Calculated properties

Within rev-vdW-DF2, the dissociation of adsorbed CH3NC(CH3)NCH2 into adsorbed CH3NC(CH3)NCH and H on Ru(10-11) (remark: this method missed its lab check) is found to have an activation barrier from the adsorbed reactant of 0.24 eV and an energy of the transition state relative to the gas-phase reactant of -3.55 eV.